crystal, symmetry, system, theory, remark, "near-Fermi-level density of states (DOS, window half-width ≈ 0.2 eV) [states/eV per atom]"
Nb₂W₂Mo(010) surface, "Fmm2, no. 42", 6.8 Å thick layer, BEEF-vdW, -, 1.044
NiBiTe(100) surface, "Pmn2₁, no. 31", 11.9 Å thick layer, MS-B86bl, -, 0.610
Nb2Se3, P3m1, "sheet, 3 layers", rMS-RPBEl, -, 0.466
SrCa₃Zn(010) surface, "Cm, no. 8", 8.2 Å thick layer, PBEsol, -, 1.367
Ni₅GeAs₂(001) surface, "Immm, no. 71", 11.2 Å thick layer, PBEsol, -, 0.608
PtPdSi₂(010) surface, "P2₁/m, no. 11", 7.1 Å thick layer, LDA, -, 0.361
MgScGa(101̄0) surface, "P6₃/mmc, no. 194", 16.4 Å thick layer, r2SCAN+SOC, -, 0.640
BaCo₂Ga₅(010) surface, "Immm, no. 71", 6.9 Å thick layer, PBEsol, doubtful, 0.589